tetragonal CuAlGeS4 (I-4) by HSE06 → calculated Eg (direct) 3.18 eV, calculated band gap with SOC 2.96 eV
tetragonal PrCuSb2 (P4/nmm) by r2SCAN (remark: 4f levels left out) → calculated band gap with SOC 0.00 eV